ordered Hf2AuAl0.5In0.5 in P4/mmm, no. 123 ((1,1) superlattice) was studied in SOGGA, where its calculated VBM–CBM gap equals 0.00 eV.